Computed values

r2SCAN gives Hf₂S (No. 194) a modulus of rigidity of 82 GPa and an E-modulus of 205 GPa. r2SCAN gives Li₃MnO₃ (No. 136) a modulus of rigidity of 39 GPa and an E-modulus of 101 GPa. r²SCAN+D4 gives Li2C2O2N8·4H2O (P-1) a modulus of rigidity of 11 GPa and an E-modulus of 30 GPa. r2SCAN predicts that ScPdAg₂ (No. 139) has a modulus of rigidity of 39 GPa and an E-modulus of 105 GPa. r²SCAN+rVV10 predicts that BaLaSn (No. 139) has a modulus of rigidity of 19 GPa and an E-modulus of 48 GPa. r2SCAN gives Fe₂Co₃Al (No. 164) a modulus of rigidity of 123 GPa and an E-modulus of 307 GPa. r2SCAN predicts that La2Zn5Pb (Cmcm) has a modulus of rigidity of 42 GPa and an E-modulus of 104 GPa. r²SCAN+U predicts that Cu₂InO₄ (No. 88) has a modulus of rigidity of 70 GPa and an E-modulus of 186 GPa. r²SCAN+rVV10 predicts that Sc₂SbS (No. 62) has a modulus of rigidity of 54 GPa and an E-modulus of 133 GPa. r²SCAN+rVV10 gives In₄SbTe₃ (No. 139) a modulus of rigidity of 23 GPa and an E-modulus of 61 GPa. r2SCAN gives Nb₄Ga₂C (No. 216) a modulus of rigidity of 115 GPa and an E-modulus of 291 GPa. r2SCAN gives Zn₁₅FeHf₁₆O₄₈ (No. 1) a modulus of rigidity of 77 GPa and an E-modulus of 205 GPa. r2SCAN predicts that Th₃Ru (No. 62) has a modulus of rigidity of 27 GPa and an E-modulus of 70 GPa. r2SCAN gives α-ThC₂ (No. 15) a modulus of rigidity of 53 GPa and an E-modulus of 138 GPa. r2SCAN predicts that KLaO₂ (No. 166) has a modulus of rigidity of 39 GPa and an E-modulus of 98 GPa. r2SCAN gives La₄Ti₃O₁₂ (No. 148) a modulus of rigidity of 78 GPa and an E-modulus of 202 GPa. PBEsol predicts that ThGa₂ (No. 141) has a modulus of rigidity of 71 GPa and an E-modulus of 174 GPa. r²SCAN+rVV10 predicts that Sc₉In₃N₂ (No. 123) has a modulus of rigidity of 73 GPa and an E-modulus of 175 GPa. r2SCAN predicts that MgCd₂Se₃ (No. 36) has a modulus of rigidity of 16 GPa and an E-modulus of 42 GPa. r²SCAN+U gives Mg3ZnV16O36 (P1) a modulus of rigidity of 37 GPa and an E-modulus of 96 GPa. r2SCAN gives Nb2InB (P63/mmc) a modulus of rigidity of 92 GPa and an E-modulus of 231 GPa. r²SCAN+rVV10 gives HfSnO₄ (No. 65) a modulus of rigidity of 103 GPa and an E-modulus of 267 GPa. r2SCAN predicts that Mn2Zn5 (C2/c) has a modulus of rigidity of 43 GPa and an E-modulus of 112 GPa. r2SCAN predicts that Sc2RhGa (P4/mmm) has a modulus of rigidity of 43 GPa and an E-modulus of 113 GPa. r2SCAN gives clinopyroxene CaZnGe2O6 (C2/c) a modulus of rigidity of 50 GPa and an E-modulus of 130 GPa. r2SCAN predicts that Co₇Pt (No. 187) has a modulus of rigidity of 88 GPa and an E-modulus of 234 GPa. r²SCAN+rVV10 gives RbAlO₂ (No. 227) a modulus of rigidity of 47 GPa and an E-modulus of 122 GPa. LDA gives Zn5TeSe4 (I-4) a modulus of rigidity of 30 GPa and an E-modulus of 78 GPa. r2SCAN gives Zn16NbSi15O48 (P1) a modulus of rigidity of 48 GPa and an E-modulus of 119 GPa. r2SCAN gives Sr₃Al₃Si₂ (No. 63) a modulus of rigidity of 34 GPa and an E-modulus of 83 GPa. r2SCAN predicts that chalcopyrite CaGeN₂ has a modulus of rigidity of 55 GPa and an E-modulus of 144 GPa. r2SCAN predicts that YInS₃ (No. 62) has a modulus of rigidity of 37 GPa and an E-modulus of 97 GPa.